Computed values

[PET-MAD-S 1.6 (machine-learned potential)] MgPo (F-43m): G_H = 11.35 GPa, VRH Young's modulus = 30.34 GPa, elastic stiffness coefficient c11 = 40.48 GPa, elastic stiffness coefficient c12 = 26.19 GPa, elastic stiffness coefficient c44 = 15.48 GPa, polycrystalline Poisson's ratio ν (Hill average) = 0.337
[GAM] platinum tin phosphide (Pt5SnP) (P4/mmm): V/N = 16.0 Å³ per atom
[LDA] indium copper oxide (In4CuO7) (C2/m) (remark: doubtful: it includes the strain energy of another functional's geometry): formation energy = -1.46 eV atom⁻¹
[PBEsol] FeNO4 (C2): calculated energy band gap = 0.56 eV
[HSE06] Li2HgSiSe4 (Fmm2): lattice parameter along the a axis = 8.140 Å, b lattice parameter = 8.143 Å, c-axis lattice parameter = 11.58 Å, mass density = 4.832 g/cc, mean NN distance = 2.393 Å
[CAM-B3LYP] rubidium lithium chromium hydride (Rb2LiCrH6) (P-3m1): largest on-site spin moment = 2.958 μB
[PBEsol+DMFT] Co3Pt2Ni intermetallic (P3m1): highest long-lived on-site d-electron moment in the paramagnetic (PM) phase = 1.507 μB, largest instantaneous d-shell moment m_inst = 1.867 μB, quasiparticle mass enhancement 1/Z = 2.942
[HSE06] lanthanum yttrium gold oxide (La2YAu3O6) (C2/m): calculated minimum direct band gap = 3.668 eV
[PBEsol+U] palladium iron chloride (PdFeCl4) (I-4), FM configuration: largest on-site spin moment = 3.556 μB
[PBEsol] ordered In0.25Al0.75As0.75P0.25 (Amm2): V/N = 23.5 Å³ per atom
[rVV10] C12H11Cl3CoN6 (P-1), at 1 GPa (remark: without LO-TO splitting): top zone-centre optical mode = 3286 1/cm
[PBEsol] FeNbF6 (Fm-3m), spins alternating (111) planes: magnetic moment = 0.00 μB per atom
[DD-RSH-CAM] IrTeBr (P3m1): calculated minimum direct band gap = 2.337 eV
[r²SCAN] zinc copper molybdenum oxide (ZnCuMo2O8) (P-1): largest O–ligand distance in the first coordination shell = 2.201 Å
[PBEsol+D3] delafossite CuInO2 (R-3m), +3.38% shear strain between [0001] and [11-20]: calculated minimum direct band gap = 0.620 eV
[r²SCAN+D3(BJ)] RbCuF6 (R-3), on the lattice of CsCuF6: calculated minimum direct band gap = 1.276 eV
[DD-RSH-CAM] CS2 (P42/mnm): calculated minimum direct band gap = 5.881 eV
[PET-OMAD-S (machine-learned potential)] Y2Zn2Cd intermetallic (P4/mbm), using the Y2Zn2In cell parameters: G_H = 29.83 GPa, VRH Young's modulus = 77.27 GPa, elastic stiffness coefficient c11 = 100.9 GPa, elastic stiffness coefficient c12 = 33.47 GPa, elastic stiffness coefficient c13 = 54.08 GPa, elastic stiffness coefficient c33 = 81.61 GPa
[PBEsol] iridium palladium nickel silicide (IrPd2NiSi4) (Pm): formation energy = -0.65 eV atom⁻¹
[PBEsol] Co8Pt intermetallic (I4/mmm), -0.5% axial strain in the [110] direction: lattice parameter along the a axis = 7.472 Å, c-axis lattice parameter = 3.533 Å, mass density = 11.22 g/cc, mean NN distance = 2.413 Å, shortest Pt nearest-neighbour distance = 2.537 Å, largest Pt–ligand distance in the first coordination shell = 2.549 Å
[LDA] barium copper hydride (Ba2CuH6) (I4/mmm): V/N = 12.4 Å³ per atom
[evGW0@r²SCAN] B2In3N4P (I-4m2): calculated minimum direct band gap = 0.577 eV
[SCAN+rVV10] LuMn2Sn2 intermetallic (I4/mmm), using the LuMn2Ge2 cell parameters: magnetic moment = 0.92 μB per atom
[PET-OMat-S (machine-learned potential)] ordered Hf0.5Ti2.5C2 (P3m1): frequency of the lowest Γ-point optical mode (negative values denote imaginary frequencies) = -41.12 1/cm